Calculated properties

DFT-r2SCAN run on amorphous Ga-Zn oxide (Ga:Zn = 2:1), Zn atom (bonded to 4 O; to 3 O without the defect; 3.92 Å from the defect) at interstitial H (charge +1; as a hydroxyl; nearest metals Ga at 2.4 Å, Zn at 2.5 Å, Ga at 2.6 Å, Ga at 3.0 Å and Ga at 3.1 Å) (remark: not checked against measurements; a learned potential made the glass; without the cell's charged background, about 0.2 eV higher per unit of positive charge; with the core hole its sign may differ) finished: initial-state Zn 1s binding-energy shift (relative to its element's mean in the defect-free film) = 0.12 eV, initial-state Zn 1s binding-energy shift (relative to the same atom without the defect) = -0.22 eV
DFT-r2SCAN run on amorphous Ga-Zn oxide (Ga:Zn = 1:5), Zn atom (neighbours O at 1.89, 1.92 and 1.97 Å; nearest metal Zn at 2.82 Å; 2.06 Å from the defect) at an O vacancy (charge +2; the missing O was bonded to 4 Zn; nearest metals Zn at 2.1 Å, Zn at 2.4 Å, Zn at 2.6 Å, Zn at 3.0 Å and Ga at 3.2 Å) (remark: not checked against measurements; a learned potential made the glass; includes a lasting rearrangement of the glass; without the cell's charged background, about 0.2 eV higher per unit of positive charge; with the core hole its sign may differ) finished: initial-state Zn 1s binding-energy shift (relative to its element's mean in the defect-free film) = 1.08 eV, initial-state Zn 1s binding-energy shift (relative to the same atom without the defect) = 1.26 eV
DFT-r2SCAN run on amorphous oxide of In and Zn in the atomic ratio 1:2, Zn atom (bonded to 4 O; 3.69 Å from the defect) at interstitial H (charge -1; as a hydroxyl; nearest metals Zn at 2.2 Å, Zn at 2.5 Å, Zn at 2.6 Å, In at 2.8 Å and In at 2.9 Å) (remark: not checked against measurements; a learned potential made the glass; it may ionize in a larger cell; metals trap two of the electrons, and in HSE06 such forms are almost never as stable as charge +1; without the cell's charged background, about 0.2 eV higher per unit of positive charge; with the core hole its sign may differ) finished: initial-state Zn 1s binding-energy shift (relative to its element's mean in the defect-free film) = 0.00 eV, initial-state Zn 1s binding-energy shift (relative to the same atom without the defect) = -0.27 eV
DFT-r2SCAN run on amorphous oxide of Ga and Zn in the atomic ratio 5:1, Zn atom (bonded to 5 O; 2.81 Å from the defect) at an O vacancy holding two H (charge +2; as one H on metal and a hydroxyl; the missing O was bonded to 3 Ga; nearest metals Ga at 1.9 Å, Ga at 2.0 Å, Ga at 2.1 Å, Zn at 3.0 Å and Ga at 3.1 Å) (remark: not checked against measurements; a learned potential made the glass; without the cell's charged background, about 0.2 eV higher per unit of positive charge; with the core hole its sign may differ) finished: initial-state Zn 1s binding-energy shift (relative to its element's mean in the defect-free film) = 0.06 eV, initial-state Zn 1s binding-energy shift (relative to the same atom without the defect) = -0.21 eV
DFT-r2SCAN run on amorphous oxide of In and Zn in the atomic ratio 1:3, Zn atom (neighbours O at 2.04, 2.07, 2.09, 2.12 and 2.12 Å; nearest metal Zn at 2.99 Å), non-defective cell, melt-quench realization 7 (remark: not checked against measurements; a learned potential made the glass) finished: initial-state Zn 1s binding-energy shift (relative to its element's mean in the defect-free film) = -0.14 eV
DFT-r2SCAN run on amorphous In-Zn oxide (In:Zn = 1:5), Zn atom (bonded to 3 O and 1 H; to 3 O without the defect; 1.72 Å from the defect) at two interstitial H from a split H2 (charge 0; as one H on metal and a hydroxyl; the metals nearest to either H are Zn at 1.7 Å, Zn at 1.7 Å, Zn at 2.3 Å, Zn at 2.4 Å and Zn at 2.6 Å) (remark: not checked against measurements; a learned potential made the glass; with the core hole its sign may differ) finished: initial-state Zn 1s binding-energy shift (relative to its element's mean in the defect-free film) = 0.24 eV, initial-state Zn 1s binding-energy shift (relative to the same atom without the defect) = -0.41 eV
DFT-r2SCAN run on In-Ga-Zn oxide (amorphous, 2:1:3 metal atomic ratio), Zn atom (bonded to 4 O; 2.45 Å from the defect) at interstitial H (charge +1; as a hydroxyl; nearest metals In at 2.4 Å, Zn at 2.4 Å, Zn at 2.5 Å, Zn at 2.6 Å and Zn at 2.7 Å) (remark: not checked against measurements; a learned potential made the glass; without the cell's charged background, about 0.2 eV higher per unit of positive charge; with the core hole its sign may differ) finished: initial-state Zn 1s binding-energy shift (relative to its element's mean in the defect-free film) = 0.00 eV, initial-state Zn 1s binding-energy shift (relative to the same atom without the defect) = 0.18 eV
DFT-r2SCAN run on In-Ga-Zn oxide (amorphous, 5:1:6 metal atomic ratio), Zn atom (bonded to 3 O; to 4 O without the defect; 2.88 Å from the defect) at an O vacancy (charge +2; the missing O was bonded to 1 In and 3 Zn; nearest metals Zn at 2.2 Å, In at 2.3 Å, Zn at 2.3 Å, Zn at 2.9 Å and Zn at 3.7 Å) (remark: not checked against measurements; a learned potential made the glass; includes a lasting rearrangement of the glass; without the cell's charged background, about 0.2 eV higher per unit of positive charge; with the core hole its sign may differ) finished: initial-state Zn 1s binding-energy shift (relative to its element's mean in the defect-free film) = 0.99 eV, initial-state Zn 1s binding-energy shift (relative to the same atom without the defect) = 0.86 eV
DFT-r2SCAN run on In-Ga-Zn oxide (amorphous, 1:1:2 metal atomic ratio), Zn atom (bonded to 5 O; to 4 O without the defect; 2.41 Å from the defect) at interstitial H (charge +1; as a hydroxyl; nearest metals Zn at 2.4 Å, Zn at 2.4 Å, Zn at 2.5 Å, In at 2.7 Å and Zn at 2.8 Å) (remark: not checked against measurements; a learned potential made the glass; includes a lasting rearrangement of the glass; without the cell's charged background, about 0.2 eV higher per unit of positive charge; with the core hole its sign may differ) finished: initial-state Zn 1s binding-energy shift (relative to its element's mean in the defect-free film) = -0.25 eV, initial-state Zn 1s binding-energy shift (relative to the same atom without the defect) = -0.15 eV
DFT-r2SCAN run on amorphous oxide of Ga and Zn in the atomic ratio 1:1, Zn atom (bonded to 4 O; 2.99 Å from the defect) at an O vacancy holding one H (charge -1; as H on metal; the missing O was bonded to 2 Ga and 1 Zn; nearest metals Ga at 1.8 Å, Ga at 1.8 Å, Zn at 2.4 Å, Zn at 3.0 Å and Zn at 3.3 Å) (remark: not checked against measurements; a learned potential made the glass; metals trap two of the electrons; without the cell's charged background, about 0.2 eV higher per unit of positive charge; with the core hole its sign may differ) finished: initial-state Zn 1s binding-energy shift (relative to its element's mean in the defect-free film) = -0.33 eV, initial-state Zn 1s binding-energy shift (relative to the same atom without the defect) = -0.13 eV
DFT-r2SCAN run on In-Ga-Zn oxide (amorphous, 10:1:1 metal atomic ratio), Zn atom (neighbours O at 1.96, 2.04, 2.08, 2.22 and 2.26 Å; nearest metal In at 2.99 Å; 1.74 Å from the defect) at an O vacancy (charge +2; the missing O was bonded to 2 In and 1 Zn; nearest metals Zn at 1.7 Å, In at 2.5 Å, In at 2.6 Å, In at 3.4 Å and In at 3.5 Å) (remark: not checked against measurements; a learned potential made the glass; without the cell's charged background, about 0.2 eV higher per unit of positive charge; with the core hole its sign may differ) finished: initial-state Zn 1s binding-energy shift (relative to its element's mean in the defect-free film) = 0.65 eV, initial-state Zn 1s binding-energy shift (relative to the same atom without the defect) = 1.01 eV
DFT-r2SCAN run on amorphous In-Zn oxide (In:Zn = 2:1), Zn atom (bonded to 4 O; to 5 O without the defect; 2.46 Å from the defect) at interstitial H (charge -1; as H on metal; nearest metals In at 1.8 Å, Zn at 2.2 Å, Zn at 2.5 Å, In at 2.7 Å and In at 3.0 Å) (remark: not checked against measurements; a learned potential made the glass; usually not the lowest form at this charge; includes a lasting rearrangement of the glass; without the cell's charged background, about 0.2 eV higher per unit of positive charge; with the core hole its sign may differ) finished: initial-state Zn 1s binding-energy shift (relative to its element's mean in the defect-free film) = 0.45 eV, initial-state Zn 1s binding-energy shift (relative to the same atom without the defect) = 0.47 eV